Calculated properties

Within ωB97M-V/C-PCM//B3LYP-D4, Ge–O bond cleavage in the germanium silicate cluster model GeF$_{3}$–OSi(OH)$_{3}$ by HF with H$_{3}$O⁺ in aqueous solution (microsolvated by 3 additional H2O, c(preassociated etchant) = 1 mol/L, associative path) (remark: this method missed its lab check) is found to have a Gibbs energy of the fourth intermediate relative to the separated reactants (adduct, 25 °C) of 7.9 kJ/mol, a Gibbs energy of the fifth transition state relative to the separated reactants (Ge-O breaks, 25 °C) of 21.4 kJ/mol and a Gibbs energy of the product complex relative to the separated reactants (25 °C) of 8.2 kJ/mol. the scission of the Si-N bond of Si(NH$_{2}$)F$_{2}$-N(SiH$_{3}$)$_{2}$ (a Si3N4 model cluster) by H$_{2}$PO$_{4}$⁻ in aqueous solution (1 M etchant, 3 more waters treated explicitly, associative channel) was studied in ωB97M-V/C-PCM//B3LYP-D4 (remark: this method missed its lab check), where its Gibbs energy of the fourth intermediate relative to the separated reactants (adduct, 25 °C) equals -43.7 kJ/mol, its Gibbs energy of the fifth transition state relative to the separated reactants (H transfer, 25 °C) equals -15.8 kJ/mol, its Gibbs energy of the fifth intermediate relative to the separated reactants (adduct, 25 °C) equals -38.2 kJ/mol, its Gibbs energy of the sixth transition state relative to the separated reactants (Si-N breaks, 25 °C) equals -11.9 kJ/mol and its Gibbs energy of the product complex relative to the separated reactants (25 °C) equals -54.6 kJ/mol. Within PBE0-D3(BJ)/SMD//B3LYP-D4, Ge–N bond scission by HF(aq) in the GeF$_{3}$-NHGe(OH)$_{3}$ cluster model of an oxidized Ge nitride surface (1 M etchant, 3 more waters treated explicitly, associative channel) (remark: this method missed its lab check) is found to have a Gibbs energy of the fourth intermediate relative to the separated reactants (adduct, 25 °C) of -59.1 kJ/mol, a Gibbs energy of the fifth transition state relative to the separated reactants (Ge-N breaks, 25 °C) of -17.0 kJ/mol and a Gibbs energy of the product complex relative to the separated reactants (25 °C) of -65.1 kJ/mol. the aqueous cleavage of the Si-N bond of Si(NH2)2(OH)-NHSiH3 (a cluster model of silicon nitride) by acid hydrolysis with H3O⁺ (6 further explicit waters, etchant at 1 mol/L, associative path) was studied in ωB97M-V/SMD//B3LYP-D4 (remark: this method missed its lab check), where its Gibbs energy of the fourth intermediate relative to the separated reactants (adduct, 25 °C) equals -18.9 kJ/mol, its Gibbs energy of the fifth transition state relative to the separated reactants (H transfer, 25 °C) equals -3.2 kJ/mol, its Gibbs energy of the fifth intermediate relative to the separated reactants (adduct, 25 °C) equals -22.8 kJ/mol, its Gibbs energy of the sixth transition state relative to the separated reactants (Si-N breaks, 25 °C) equals -9.5 kJ/mol and its Gibbs energy of the product complex relative to the separated reactants (25 °C) equals -106.1 kJ/mol. the oxidation of the Ge–Si bond in GeH(OH)$_{2}$-SiH$_{3}$ (a cluster model of SiGe) by aqueous H$_{2}$O$_{2}$ in the presence of HF (microsolvated by 3 additional waters, 1 M etchant with its components preassociated, oxidation via a stepwise route) was studied in PBE0-D3(BJ)/SMD//B3LYP-D4 (remark: this method missed its lab check), where its Gibbs energy of the fourth intermediate relative to the separated reactants (with the bond broken and nothing in its place, 25 °C) equals 18.6 kJ/mol, its Gibbs energy of the fifth transition state relative to the separated reactants (Ge-O forms, O-O breaks and 3 H transfers, 25 °C) equals 67.6 kJ/mol and its Gibbs energy of the product complex relative to the separated reactants (25 °C) equals -430.8 kJ/mol. the aqueous silicon oxynitride etch step in which water breaks the Si-N bond of the model cluster Si(OSiH$_{3}$)(NH$_{2}$)$_{2}$-NHSiH$_{3}$ with the help of NH$_{3}$ (1 M etchant, 3 more waters treated explicitly, associative channel) was studied in ωB97M-V/C-PCM//B3LYP-D4 (remark: this method missed its lab check), where its Gibbs energy of the fourth intermediate relative to the separated reactants (adduct, 25 °C) equals 49.5 kJ/mol, its Gibbs energy of the fifth intermediate relative to the separated reactants (adduct, 25 °C) equals 36.5 kJ/mol, its Gibbs energy of the sixth transition state relative to the separated reactants (Si-N breaks, 25 °C) equals 37.4 kJ/mol and its Gibbs energy of the product complex relative to the separated reactants (25 °C) equals -17.7 kJ/mol.